DFT results

1. Se$_{2}$W$_{5}$ in I4/mmm, tetragonal: HSE06+D3(BJ) (remark: without LO-TO splitting) top optical phonon 232 cm⁻¹
2. Al$_{2}$In$_{3}$P$_{5}$ in R3m, rhombohedral, -3% biaxial strain in the (11-20) plane: r²SCAN mean electron mass 0.40 electron masses
3. S$_{2}$Se$_{2}$SnZn$_{3}$ in Cmm2, orthorhombic: PBEsol+D3 (remark: doubtful: the gap is so narrow that the bands may be inverted) hole mass (harmonic mean over directions) 0.626 m_e
4. Ag$_{2}$Hg$_{5}$V in I4/mmm, tetragonal: PET-OMat-S (machine-learned potential) elastic constant C44 12.92 GPa, Poisson's ratio (Hill average) 0.421, longitudinal speed of sound in a polycrystal 2.349 km/s, transverse speed of sound in a polycrystal 0.869 km/s, elastic Debye temperature 106.9 K
5. Ti2SiCrC4 in P3m1, on the lattice of Ti2SiMoC4: MACE-MPA-0 (machine-learned potential) shear modulus (Hill average) 54.31 GPa, Young's modulus (Hill average) 139.4 GPa, elastic constant C11 208.9 GPa, elastic constant C12 85.43 GPa, elastic constant C13 61.78 GPa, elastic constant C33 148.2 GPa
6. InN$_{4}$Sc$_{2}$Y in Pmmm, orthorhombic: AM05 computed band gap 0.66 eV
7. F$_{34}$Fe$_{7}$Sn$_{7}$ in C2/m, monoclinic: MACE-MPA-0 (machine-learned potential) (remark: not the ground state) lowest optical phonon at the zone centre (negative if imaginary) -42.48 cm⁻¹
8. At$_{2}$Cl$_{2}$Cs$_{2}$Pb in I4/mmm, tetragonal: PET-MAD-S 1.6 (machine-learned potential) volume 45.7 Å³ per atom